PBEsol gives Te_{Mg} in ilmenite-type magnesium metagermanate (space group R-3) (1 in 8) a calculated energy gap between occupied and unoccupied states of 0.787 eV.
HSE06 predicts that orthorhombic CoNiAg14 (space group Cmmm) has a net magnetization of 0.11 Bohr magnetons per atom.
HISS predicts that the tetragonal SrAg2Zn2(100) surface (space group P4/nmm) (8.9 Å film) has a WF of 3.42 eV.
PBEsol gives trigonal Hf2Ni4ZnIn (space group P-3m1) a single-crystal elastic constant C33 of 239.9 GPa, a single-crystal elastic constant C44 of 55.85 GPa, a νH of 0.346, a longitudinal sound speed in the polycrystalline material of 4.654 km s⁻¹, a polycrystalline transverse sound velocity of 2.261 km s⁻¹ and a Debye temperature from elastic constants of 308.9 K.
r²SCAN gives Ta_{Mo} in rhombohedral MoAgCl6 (space group R-3) (1 in 4) a lattice parameter a of 6.227 angstrom, a lattice parameter c of 17.19 angstrom, an average bond length at the dopant site (6 nearest neighbors) of 2.358 angstrom and a ΔV_atom/V_atom of 1.840 %.
BEEF-vdW gives orthorhombic Sr2IrPtSn4 (space group Amm2) a V/N of 25.7 A^3/atom.
LDA predicts that S_{Mg}^× in orthorhombic BaMg2S3 (space group Immm) (30-atom cell, from the pure elements) (remark: doubtful: it includes the strain energy of another functional's geometry) has a formation enthalpy of 3.95 eV.
HSE06 predicts that Va_{V}^× in rhombohedral VB3 (space group R-3m) (32-atom cell, V-rich) (remark: doubtful: it includes the strain energy of another functional's geometry) has a formation enthalpy of 5.74 eV.
PBEsol predicts that DyAu2In (space group Fm-3m) has a near-Fermi-level density of states (DOS, window half-width ≈ 0.2 eV) of 2.408 states/eV per atom, a mean Fermi speed of 1.626 10⁵ m/s, a spin polarization near the Fermi level of -80.91 % and a max. atomic spin moment ms of 4.706 Bohr magnetons.
r2SCAN+D3(BJ) predicts that a neutral O interstitial in In7GaSe6S2 (space group Pm) (32-atom cell, from the pure elements) has a formation enthalpy of -2.36 eV.
OFR2 gives Ca_{i}^× in orthorhombic SrCaGa4O8 (space group Imm2) (28-atom cell, from the pure elements) (remark: doubtful: it includes the strain energy of another functional's geometry) a formation enthalpy of -0.94 eV.
PBEsol predicts that the tetragonal V2Mo(110) surface (space group I4/mmm) (8.5 Å film) has a WF of 4.77 eV.